{"compound": "GeAs2Se4", "space_group": "R-3m, no. 166", "method": "rev-vdW-DF2", "density [g/cm³]": 5.59, "energy above competing phases [meV/atom]": 4}
{"compound": "hafnium zirconium oxide HfZr3O", "space_group": "R3, no. 146", "method": "r2SCAN+rVV10", "density [g/cm³]": 8.30, "energy above competing phases [meV/atom]": 3, "cohesive energy [eV/atom]": 6.74, "states at Fermi level [per eV per atom]": 0.30}
{"compound": "Hf-Mn-Ni compound HfMnNi6", "space_group": "Fm-3m, no. 225", "method": "DFT (r2SCAN)", "density [g/cm³]": 10.18, "energy above competing phases [meV/atom]": 69, "cohesive energy [eV/atom]": 4.97, "states at Fermi level [per eV per atom]": 0.48}
{"compound": "scandium nickel indium hydride Sc3Ni2In4H", "space_group": "P-6, no. 174", "method": "DFT (r2SCAN)", "density [g/cm³]": 6.80, "cohesive energy [eV/atom]": 3.88, "states at Fermi level [per eV per atom]": 0.286}
{"compound": "In", "space_group": "Fm-3m, no. 225", "method": "DFT (r2SCAN)", "density [g/cm³]": 7.27, "cohesive energy [eV/atom]": 2.40, "states at Fermi level [per eV per atom]": 0.437, "lab value": "In (I4/mmm): cohesive energy = 57 kcal/mol, or 2.47 eV per atom; In (distorted fcc, I4/mmm): density = 7.3 g/cm³"}
{"compound": "Ge2Se3", "space_group": "R-3m, no. 166", "method": "HSE06+D3", "density [g/cm³]": 6.08, "energy above competing phases [meV/atom]": 68}
{"compound": "Ag16Be8Sn8Te32Cl", "space_group": "Cm", "system": "no spin", "method": "r2SCAN+rVV10", "density [g/cm³]": 5.90, "cohesive energy [eV/atom]": 3.11, "states at Fermi level [per eV per atom]": 0.191}
{"compound": "Ti30V6C36N", "space_group": "Cm, no. 8", "system": "spin polarisation off", "method": "DFT (r2SCAN)", "density [g/cm³]": 5.05, "cohesive energy [eV/atom]": 7.01, "states at Fermi level [per eV per atom]": 0.254}
{"compound": "NaAg4F5", "space_group": "I4/mmm", "method": "r2SCAN+rVV10", "density [g/cm³]": 6.51, "energy above competing phases [meV/atom]": 32, "cohesive energy [eV/atom]": 3.32}
{"compound": "Ba2HoSbO6", "space_group": "Fm-3m", "method": "r2SCAN+rVV10", "density [g/cm³]": 7.41, "energy above competing phases [meV/atom]": -127}
{"compound": "Sr8As5Te", "space_group": "I-4", "method": "r2SCAN+rVV10", "density [g/cm³]": 4.67, "energy above competing phases [meV/atom]": 10, "cohesive energy [eV/atom]": 3.83, "states at Fermi level [per eV per atom]": 0.56}
{"compound": "TbFe4B", "space_group": "P6/mmm", "method": "DFT (r2SCAN)", "density [g/cm³]": 8.29, "energy above competing phases [meV/atom]": 20, "states at Fermi level [per eV per atom]": 0.40}
{"compound": "zirconium arsenide Zr3As", "space_group": "P4_2/n, no. 86", "method": "r2SCAN+rVV10", "density [g/cm³]": 7.03, "energy above competing phases [meV/atom]": -51, "cohesive energy [eV/atom]": 6.10, "states at Fermi level [per eV per atom]": 0.68}
{"compound": "FeGa", "space_group": "P4/mmm", "method": "r2SCAN+rVV10", "density [g/cm³]": 8.19, "energy above competing phases [meV/atom]": 13, "cohesive energy [eV/atom]": 4.09, "states at Fermi level [per eV per atom]": 0.20}
{"compound": "Mn-Ni compound Mn2Ni", "space_group": "Pnma, no. 62", "method": "DFT (r2SCAN)", "density [g/cm³]": 7.21, "energy above competing phases [meV/atom]": 42, "cohesive energy [eV/atom]": 3.86, "states at Fermi level [per eV per atom]": 0.38}
{"compound": "ordered TaTe0.5S1.5", "space_group": "Imm2, no. 44", "method": "DFT (r2SCAN)", "density [g/cm³]": 7.05, "energy above competing phases [meV/atom]": 47, "cohesive energy [eV/atom]": 5.47, "states at Fermi level [per eV per atom]": 0.47}
{"compound": "CuAlSeS", "space_group": "I212121", "method": "DFT (r2SCAN)", "density [g/cm³]": 4.20, "energy above competing phases [meV/atom]": 9, "cohesive energy [eV/atom]": 4.10}
{"compound": "MgCd2Te2S", "space_group": "Cmc2_1, no. 36", "method": "r2SCAN+rVV10", "density [g/cm³]": 4.90, "energy above competing phases [meV/atom]": 91, "cohesive energy [eV/atom]": 2.91}
{"compound": "La-Pt-Cu-Sn compound LaPtCuSn2", "space_group": "P2_1/m, no. 11", "method": "DFT (r2SCAN)", "density [g/cm³]": 9.52, "energy above competing phases [meV/atom]": 1, "cohesive energy [eV/atom]": 4.77, "states at Fermi level [per eV per atom]": 0.42}
{"compound": "niobium sulfide Nb2S", "space_group": "C2/m, no. 12", "method": "DFT (r2SCAN)", "density [g/cm³]": 6.82, "energy above competing phases [meV/atom]": 15, "cohesive energy [eV/atom]": 6.03, "states at Fermi level [per eV per atom]": 0.55}
{"compound": "Cu8Ti15SbO40", "space_group": "P1", "method": "DFT (r2SCAN)", "density [g/cm³]": 4.84, "energy above competing phases [meV/atom]": 67, "cohesive energy [eV/atom]": 5.94, "states at Fermi level [per eV per atom]": 0.16}
{"compound": "lutetium tungsten oxide LuWO4", "space_group": "Cmmm, no. 65", "method": "r2SCAN+U", "density [g/cm³]": 9.27, "energy above competing phases [meV/atom]": 40}
{"compound": "Mg8B56N", "space_group": "Pmm2, no. 25", "system": "spin polarisation off", "method": "DFT (r2SCAN)", "density [g/cm³]": 2.63, "cohesive energy [eV/atom]": 5.76, "states at Fermi level [per eV per atom]": 0.06}
{"compound": "potassium manganese iodide K2Mn3I8", "space_group": "R-3m, no. 166", "method": "r2SCAN+U+rVV10", "density [g/cm³]": 4.14, "energy above competing phases [meV/atom]": 38}
{"compound": "lanthanum indium silicide La2InSi2", "space_group": "Pbam, no. 55", "method": "r2SCAN+rVV10", "density [g/cm³]": 5.89, "energy above competing phases [meV/atom]": -18, "cohesive energy [eV/atom]": 4.93, "states at Fermi level [per eV per atom]": 0.35}
{"compound": "BaPd2P4", "space_group": "I4/mmm", "method": "DFT (r2SCAN)", "density [g/cm³]": 5.64, "energy above competing phases [meV/atom]": 21, "cohesive energy [eV/atom]": 4.16, "states at Fermi level [per eV per atom]": 0.24}
{"compound": "Nb8Rh23Bi", "space_group": "P4/mmm", "method": "DFT (r2SCAN)", "density [g/cm³]": 11.67, "energy above competing phases [meV/atom]": 40, "cohesive energy [eV/atom]": 6.11, "states at Fermi level [per eV per atom]": 0.45}
{"compound": "In2GeSe", "space_group": "P2_1/m, no. 11", "method": "r2SCAN+rVV10", "density [g/cm³]": 5.80, "energy above competing phases [meV/atom]": 132, "cohesive energy [eV/atom]": 3.20, "states at Fermi level [per eV per atom]": 0.21}
{"compound": "NaSi2N3", "space_group": "Cmc2_1, no. 36", "method": "r2SCAN+rVV10", "density [g/cm³]": 3.20, "energy above competing phases [meV/atom]": -139, "cohesive energy [eV/atom]": 5.46}
{"compound": "antiperovskite Mn3SnN", "method": "DFT (r2SCAN)", "density [g/cm³]": 7.12, "energy above competing phases [meV/atom]": -7, "cohesive energy [eV/atom]": 3.87, "states at Fermi level [per eV per atom]": 0.43}
{"compound": "Rb2LiPO4", "space_group": "Cmc21", "method": "DFT (r2SCAN)", "density [g/cm³]": 3.64, "energy above competing phases [meV/atom]": -21, "cohesive energy [eV/atom]": 4.68}
{"compound": "hafnium zinc boride Hf2ZnB2", "space_group": "Cmmm, no. 65", "method": "DFT (r2SCAN)", "density [g/cm³]": 11.35, "energy above competing phases [meV/atom]": -8, "cohesive energy [eV/atom]": 6.06, "states at Fermi level [per eV per atom]": 0.19}